Simulation summary

## α-quartz silicon(IV) oxide, complex formed by Si-site Hf and Si-site P, charge 0, spin 1/2, about C1 symmetry, nucleus: O with 1 P at 1.58 Å and 1 Hf at 1.98 Å, 1.58 Å from the atom with the most spin
PBEsol on HSE06 geometries results
remark: this charge is never the stable one
isotropic hyperfine interaction with the oxygen-17 nucleus: -14.1 MHz
anisotropic ¹⁷O hyperfine coupling constant b (A∥ = a + 2b): -3.37 MHz
C_Q(¹⁷O): -5.16 MHz
Voronoi atomic spin population ρ: 0.021 electrons

## Wulff shape of wurtzite (P63mc) GaN, with water at a chemical potential of -1.5 eV from a free molecule's energy at 0 K, built from the faces (0001), (10-10), (11-20)
r2SCAN+rVV10 results
remark: not checked against measurements
(101̄0) facet share of the total surface area: 72 %
(0001) facet share of the total surface area: 28 %
(112̄0) facet share of the total surface area: 0.0 %